Ti₂WB₆ (space group P6/mmm, no. 191) by r²SCAN -> average Bader volume of Ti 8.2 Å³, average Bader volume of W 12.2 Å³, average Bader volume of B 8.0 Å³
UI₂F (space group R3m, no. 160) by r2SCAN+rVV10 -> V/N 31 A^3/atom
BaLaPdSe₃ (space group Cmcm, no. 63) by r2SCAN+rVV10 -> normalized first moment of the occupied Pd 4d projected density of states about EF -2.24 eV, occupation n_4p per Se atom 4.8, normalized first moment of the occupied Se 4p projected density of states about EF -2.41 eV
RbUOSe₂ (space group P2₁/m, no. 11) by r2SCAN+rVV10 -> energy above hull (E_hull) 70 meV/atom, cohesive energy Ec 5.03 eV per atom, ρ 5.74 g/cm³, SOC-corrected formation energy -2.033 eV per atom